Calculated properties

- (110) face of bare copper, ordered monolayer of the phosphonic acid C12H27O3P (R-PO(OH)2 → RPO3H* + ½ H2, R = dodecyl): r2SCAN+rVV10 on rev-vdW-DF2 geometries (remark: not checked against measurements; a thicker slab binds a little more weakly; a small difference, which magnifies errors) grafting energy per additional molecule between grafting densities of 3.19 and 3.72 nm⁻² (negative = favourable) -4.2 eV, grafting energy per additional molecule between grafting densities of 3.72 and 4.46 nm⁻² (negative = favourable) -3.8 eV
- bare Rh(111), ordered monolayer of the alkyne C10H18 (R-C≡CH → RCC* + ½ H2, R = octyl): r2SCAN+rVV10 on rev-vdW-DF2 geometries (remark: not checked against measurements; a small difference, which magnifies errors) grafting energy per additional molecule between grafting densities of 4.02 and 4.60 nm⁻² (negative = favourable) -2.3 eV, grafting energy per additional molecule between grafting densities of 4.60 and 5.36 nm⁻² (negative = favourable) -2.3 eV
- clean (1̄11) surface of monoclinic ZrO₂, ordered monolayer of the carboxylic acid C12H24O2 (R-COOH → RCOO* + H*, R = undecyl, H* on a surface anion): rev-vdW-DF2 (remark: not checked against measurements; a small difference, which magnifies errors) grafting energy per additional molecule between grafting densities of 2.25 and 4.51 nm⁻² (negative = favourable) -2.4 eV